First-principles data

An ordered monolayer of the carboxylic acid C13H26O2 (R-COOH → RCOO* + ½ H2, R = dodecyl) on bare CoSi2(111), ending in a Si-Co-Si trilayer was studied in r2SCAN+rVV10 on rev-vdW-DF2 geometries (remark: not checked against measurements; a small difference, which magnifies errors), where its ΔE per added molecule (3.28 → 4.10 molecules/nm², ΔE < 0 favorable) equals -3.4 eV.
Within HSE06 on r2SCAN geometries, an O atom (bonded to 1 In, 1 Ga and 1 Zn; 2.93 Å from the defect) at interstitial H (charge -1; as H on metal; nearest metals Ga at 1.7 Å, Zn at 2.2 Å, In at 2.2 Å, Zn at 2.8 Å and In at 3.1 Å) in amorphous indium gallium zinc oxide with an atomic ratio of In:Ga:Zn = 1:1:2 (remark: such values missed their lab check; a learned potential made the glass; usually not the lowest form at this charge) is found to have a nuclear quadrupole coupling constant C_Q of ¹⁷O of 5.19 MHz.
Within HSE06 on r2SCAN geometries, an O atom (bonded to 1 Ga and 3 Zn; 2.92 Å from the defect) at an O vacancy holding one H (charge -1; as H on metal; the missing O was bonded to 1 Ga and 3 Zn; nearest metals Ga at 1.8 Å, Zn at 2.6 Å, Zn at 2.6 Å, Zn at 2.7 Å and Ga at 2.8 Å) in amorphous Ga-Zn mixed oxide with a molar Ga-to-Zn ratio of 1:1 (remark: such values missed their lab check; a learned potential made the glass; metals trap two of the electrons; includes a lasting rearrangement of the glass) is found to have a nuclear quadrupole coupling constant C_Q of ¹⁷O of 3.77 MHz.
Within RPBE, an individual Al adatom at the Au(111) B-step with triangular microfacets (remark: the adatom is metastable, as it's lower once it enters or rearranges the surface) is found to have a total-energy difference, adatom at the base of the step minus adatom on the terrace of -0.527 eV.
Within binary-encounter-Bethe (BEB) theory on G0W0 levels//ωB97X-D3(BJ), gaseous Ge(SiH3) (name: (silyl)germanium) (remark: not checked against measurements) is found to have a total electron ionization cross section at 50 eV of 9.64 Å², a total electron ionization cross section at 70 eV of 9.28 Å², a total electron ionization cross section at 100 eV of 8.32 Å², a total electron ionization cross section at 200 eV of 5.88 Å², a total electron ionization cross section at 500 eV of 3.16 Å² and a total electron ionization cross section at 1000 eV of 1.85 Å².
The vacancy–germanium complex (V_O–Ge_Y) in cubic Y2O3 (space group Ia-3, cubic) (charge 0, spin 1/2, on the Y site with 6 O at a mean 2.28 Å, about C1 symmetry, nucleus: O with 1 Ge at 1.92 Å and 3 Y at 2.32 to 2.43 Å, 1.92 Å from the atom with the most spin) was studied in r2SCAN on HSE06 geometries (remark: this charge is never the stable one; in a test radical the isotropic part was over 25% off the all-electron value), where its isotropic ¹⁷O HFCC equals -14.7 MHz and its ¹⁷O anisotropic HFCC A_aniso (A∥ = A_iso + 2A_aniso) equals -7.89 MHz.
Within PBEsol ΔSCF on r2SCAN geometries, Ca on La's site next to interstitial H in rhombohedral LaAlO3 (space group R-3c) (charge 0, atom: Ca with 1 H at 2.26 Å, 11 O at 2.42 to 2.98 Å and 2 Al at 3.05 to 3.06 Å, part of the defect) (remark: such values missed their lab check, which had only other elements) is found to have a Ca 2p core-level binding energy shift relative to substitutional Ca on the La site in charge state -1 of -0.07 eV.
Within HSE06+D3(BJ), interstitial H near the interface of amorphous Al2O3 on SnO(001) (0.2 Å into the SnO from interface 1, bonded to 1 O at charge +1, bonded to 1 Sn at charge -1) (remark: one site in one model; one charge is only metastable; this method missed its lab check) is found to have an Et − Ev (+1/-1), a-Al2O3 of 3.65 eV, an EC − Et (+1/-1, a-Al2O3) of 1.79 eV, a trap energy ET − EV for the 0/-1 transition, with respect to the SnO valence band of -0.43 eV, a trap depth below the SnO conduction band edge, 0/-1 transition of 0.68 eV, an Et − Ev (0/-1), a-Al2O3 of 2.56 eV and an EC − Et (0/-1, a-Al2O3) of 2.88 eV.
Within r2SCAN+rVV10, the band of the up-and-down vibration of H bonded to three Rh (one mode per cell) at the reacting site before the step F* + H* → HF (earlier: HF dissociates at a bond to H) on bare Rh(111) (1.0 nm² cell) (remark: such values missed their lab check in r2SCAN+rVV10) is found to have an ω_harm of 1127 1/cm and a harmonic frequency ω of the deuterated analog (D for H) of 798 1/cm.
Within r2SCAN+rVV10, the etch step *TiF + HF(g) → *TiF-F + H (on 1 O) (HF splitting its H-F bond) on fluorinated anatase TiO2 (001) surface bearing 4.7 terminal F/nm² (1.28 nm² cell) is found to have a zero-point correction to the adsorption energy before reaction of 0.06 eV and a ΔZPE of reaction (separated reactants → product) of 0.07 eV.
The adsorbed product of the step N-H* + SiH3(NiPr2) → N-SiH3* + HNiPr2 on NH-terminated TiN(111) (1 ML of NH on the sites of the next N layer) (coverage 1.08 per nm²) was studied in r2SCAN on r2SCAN+rVV10 geometries (remark: an idealized termination; the product may have lower forms), where its Φ (with adsorbate) equals 3.04 eV.
Within RPBE on r2SCAN+rVV10 geometries, a wurtzite-phase Al0.67Sc0.33N(0001) layer between two platinum (111) contacts held at the same potential (8 cation planes thick, ordered alloy with zigzag chains of the rarer cation, fcc Pt strained to fit the film, abrupt single-domain model, with Al in place of the metal of the electrode's first plane at its top interface, polarized toward the top interface) (remark: not checked against measurements; an electrode reconstructed) is found to have an Ez in the film (+z along the out-of-plane polarization) of -2.0 MV/cm.
Li on Ga's site in zinc-blende GaP (space group F-43m) (net spin 1 μB at charge -1 and 0 μB at charge -2) was studied in HISS (remark: such values missed their lab check), where its ħω_eff, charge state q = -1, along the -1/-2 configuration coordinate equals 20 meV, its E(q = -2, Req of q = -1) − E(q = -2, Req of q = -2) equals 0.39 eV, its Huang–Rhys factor for lattice relaxation after the charge-state change -1 → -2, evaluated in charge state -2 equals 15, its ħω_eff, charge state q = -2, along the -1/-2 configuration coordinate equals 25 meV and its emission linewidth at 0 K for electron capture by the -1 charge state equals 0.23 eV.
gaseous InFCl (name: chlorofluoroindium) was studied in G0W0@ωB97X-D3(BJ)//ωB97X-D3(BJ) (remark: not checked against measurements), where its IE of occupied level 1, numbered from the top with degenerate levels merged equals 9.6 eV, its IE of occupied level 2, numbered from the top with degenerate levels merged equals 11.9 eV, its IE of occupied level 3, numbered from the top with degenerate levels merged equals 12.7 eV, its IE of occupied level 4, numbered from the top with degenerate levels merged equals 13.4 eV, its IE of occupied level 5, numbered from the top with degenerate levels merged equals 13.6 eV and its IE of occupied level 6, numbered from the top with degenerate levels merged equals 13.8 eV.
An O atom (bonded to 3 Hf at 2.00 to 2.20 Å; 1.1 Å from the defect's centre; 3.4 Å into the amorphous HfO2 from the interface) at an O vacancy (charge +2; 4.2 Å into the amorphous HfO2 from the interface) in a stack of 1L WSe2 covered by amorphous HfO2 was studied in r2SCAN ΔSCF on HSE06+D3(BJ) geometries (remark: atoms' shifts narrowly missed their lab check; one small model of the interface; atoms move off their sites), where its XPS binding-energy shift of O 1s from the same atom's defect-free value equals 1.47 eV.
Within ωB97M-V//r2SCAN+rVV10, the reaction Zr* + 4 F* + 2 HI(g) → Zr vacancy + ZrF2I2(g) + 2 HF(g) at a top Zr atom (originally bonded to 6 F; already out on the surface, 6.4 Å from its lattice site) on fluorinated m-ZrO2(-111) with 18.0 F/nm² (in a rebuilt form of the surface, 1.33 nm² cell) (remark: r2SCAN+rVV10 missed its lab check on which materials etch; the surface has many rebuilt forms, and lower ones may exist; the surface is metastable, as it has a lower form) is found to have an overall reaction energy per removed atom of 3.25 eV.
Within optB88-vdW//rev-vdW-DF2, the reaction 9 Cu(acac)2(g) + 18 [Al(CH3)2Cl]2(g) → Cu9Al4(s) + 18 Al(acac)Cl2(g) + 14 Al(CH3)3(g) + 30 CH3(g) (acac: acetylacetonate) (remark: this method missed its lab check, putting depositions too far uphill) is found to have an electronic contribution to the reaction energy of 30.19 eV, a free energy change of the reaction at 200 °C, 1 bar of each gas of 2.08 eV, a free energy change of the reaction at 300 °C, 1 bar of each gas of -3.02 eV and a free energy change of the reaction at 400 °C, 1 bar of each gas of -8.03 eV.
An O atom (bonded to 4 Zn; 2.86 Å from the defect) at an O vacancy holding one H (charge +1; as H on metal; the missing O was bonded to 4 Zn; nearest metals Zn at 1.9 Å, Zn at 2.0 Å, Zn at 2.0 Å, Zn at 2.6 Å and In at 3.0 Å) in amorphous In-Zn mixed oxide with a molar In-to-Zn ratio of 1:5 was studied in DFT (r2SCAN) (remark: not checked against measurements; a learned potential made the glass; without the cell's charged background, about 0.2 eV higher per unit of positive charge; with the core hole its sign may differ), where its O 1s binding energy shift in the initial-state approximation, relative to the O mean in the pristine film equals 0.32 eV and its initial-state oxygen 1s core-electron binding energy minus that of the same atom without the defect equals 0.04 eV.
An N atom (bonded to 4 Si at 1.79 to 1.93 Å; 4.4 Å from the defect's centre; 0.6 Å into the amorphous Si2N2O from the interface) at an N vacancy (charge +1; 3.2 Å into the amorphous Si2N2O from the interface) in a stack of Si2N2O on Si(001) was studied in r2SCAN ΔSCF on HSE06 geometries (remark: atoms' shifts narrowly missed their lab check; one small model of the interface), where its EB − ⟨EB⟩ for N 1s (average taken inside the amorphous Si2N2O without the defect) equals 1.40 eV.
An O atom (neighbours Ga at 1.81 Å (which has 4 O), Zn at 1.93 Å (4 O), Zn at 1.95 Å (4 O)) in low-density a-InGaZnO4 (ρ = 5.24 g/cm³) (defect-free, quenched sample 5, 1 eV broadening, energy scale calibrated to ZnO's measured peak) was studied in r2SCAN with a full core hole (remark: not checked against measurements; a learned potential made the glass), where its O K-edge XAS peak cross-section (1st of 3 peaks) equals 0.84 Mb, its oxygen K-edge photoabsorption cross section at peak 2 of 3 equals 0.95 Mb and its photoabsorption cross-section σ at the 3rd of 3 O K-edge peaks equals 0.92 Mb.
the intermediate in the aqueous oxidation of the Si-Si bond of Si(OH)2-Si on an edge of a ten-atom cage cut from silicon and capped with H, as on a (100) face (a cluster model of silicon) by H2O2 with NH3 (3 further explicit waters, etchant at 1 mol/L, its parts already together, multistep oxidation; at this point: adduct) was studied in ωB97M-V/SMD//B3LYP-D4, where its Wiberg bond index of the Si–Si bond to the leaving group equals 0.84, its IAO partial charge of the central Si equals 1.15 e and its intrinsic atomic orbital (IAO) charge of the departing silicon equals -0.04 e.
the gas-phase ion-pair formation e⁻ + Nb(iPr)Cl4 → Nb(iPr)Cl3⁺ + Cl⁻ + e⁻ was studied in ωB97M-V//ωB97X-D3(BJ) (remark: not checked against measurements), where its thermochemical threshold at 0 K equals 6.67 eV.
Within PBEsol on r2SCAN geometries, vacancy-assisted manganese migration in hexagonal NbSi2 (space group P6222, hexagonal) (on Nb's site, paired with a vacancy of Nb, rich limits set by the pure elements or spontaneous vacancies, ignoring other compounds) (remark: the same calculation in r2SCAN missed its lab check; an upper bound; a lower path may be missing; diffusion in real samples may be far faster) is found to have an Ea for diffusion, equilibrium cv, Nb-rich of 8.46 eV and an Ea for diffusion, equilibrium cv, Si-rich of 6.49 eV.
Within rev-vdW-DF2, the band of the C-C stretch of CH bonded to two C and Mo (mixed with the bend of CH bonded to two C and two Mo; C-C stretch of CH bonded to two C and two Mo; the 2nd highest in wavenumber of 3 such; one mode per cell) at the reacting site after the step C5H5* → C5H4* + H* (earlier: Cp is adsorbed alone) on bare molybdenum (110) substrate (1.1 nm² cell) (remark: not checked against measurements; the product may have lower forms) is found to have an out-of-plane IR intensity per cell of 0.0 km/mol.
Within r2SCAN on r2SCAN+rVV10 geometries, reacted HCl (split into Cl (with no bond to the surface) and H (on O)) on OH-terminated AlN(0001) with H2O replacing OH on one in four of the top Al atoms (coverage 1.00 per nm²) (remark: the slab has an unscreened polarization field; the surface is metastable, as it has a lower form; other products may be lower) is found to have a ΔVL on adsorption with respect to the adsorbate-free substrate of 0.96 eV.
The band of the C-O stretch of O bonded to C and Ru (the higher in wavenumber of 2 such; one mode per cell) at the reacting site after the step W(CO)6 → W(CO)5* + CO* on bare ruthenium (0001) substrate (1.0 nm² cell) was studied in r2SCAN+rVV10 (remark: the product may have lower forms), where its mean bond distance of the stretching bonds equals 1.220 Å and its Cartesian harmonic force constant k coupling the two atoms along their bond equals 57.1 eV/Å².
polar orthorhombic (Pca21) ZrO2 with Er on 6.25% of the cation sites and compensating vacancies on 1.56% of the O sites (clamped to the polar phase's (001) plane at -2% biaxial strain, in its own lowest orientation, one quasi-random Zr30Er2O63 cell) was studied in r2SCAN+rVV10, where its ECN of Er equals 6.3, its average bond length of Er equals 2.248 Å, its ECN of Zr equals 6.6, its average bond length of Zr equals 2.141 Å, its ECN of O equals 3.4 and its average bond length of O equals 2.144 Å.
Within DFT-PBEsol, the band of the Hf-N stretch of N bonded to two C and Hf (mixed with the skeletal bend at N bonded to two C and Hf; rock of CH3 bonded to N; 2 modes per cell) at the reacting site after the step Ge-O-H* + Hf(NMe2)4 → Ge-O-Hf(NMe2)3* + HNMe2 (earlier: GeCl4 binds at O-H and loses Cl as HCl, then H2O replaces the grafted group's Cl with OH, releasing HCl (three times)) on low-cristobalite SiO2(101) (single-silanol coverage: 4.9 nm⁻²) (1.6 nm² cell) (remark: not checked against measurements; the product may have lower forms; rough, from few k-points) is found to have an IR intensity per cell summed over both in-plane directions of 96 km/mol.
Within HSE06 on r2SCAN+rVV10 geometries, an AbA/BcB/CaC/AbA/CaC-stacked 5-layer MoSe2 (sites lettered from the bottom, anions in capitals) (remark: not checked against measurements) is found to have a calculated band gap Eg of 1.49 eV.
Within r2SCAN ΔSCF on r2SCAN+rVV10 geometries, a C atom (bonded to 3 H and C) of intact adsorbed acetic acid on clean In0.5Ga0.5As(110) (coverage 0.69 per nm²) (remark: its lab check passed, but had no case like this; the alloy is an ordered stand-in) is found to have a binding energy Eb of the carbon 1s level with respect to the vacuum level of the surface without adsorbates (calibrated to one measured line) of 290.75 eV.
Within harmonic transition-state theory on r2SCAN+rVV10//rev-vdW-DF2, the reaction Al(CH3)3* → Al(CH3)2* + CH3* on Al-terminated θ-CuAl2(001) precovered with 3.8 (Cp) per nm² (1.83 nm² cell) (remark: the same calculation in rev-vdW-DF2 missed its lab check on clean surfaces' barriers; the surface itself rearranges; an adsorbed state may be short-lived; the barrier may be far too high, as the path may not begin at the reactant's lowest pose; the layer rearranges into a higher form than its reference, and a lower one may exist; the search may have missed a lower arrangement of the layer) is found to have a log10 of the reverse rate constant in s⁻¹ at 300 °C, per site at unit coverages of 10.0.
gaseous Mo(EtCp)(CO)2 (name: dicarbonyl(ethylcyclopentadienyl)molybdenum) was studied in binary-encounter-Bethe (BEB) theory on G0W0 levels//ωB97X-D3(BJ) (remark: not checked against measurements), where its maximum total EI cross section equals 30.7 Å² and its electron impact energy at maximum σ_ion equals 74 eV.